Q: What does DFT-r2SCAN give for NaNi6In13 in I-4m2?
A: The shear modulus μ is 35 GPa and the modulus of elasticity is 93 GPa.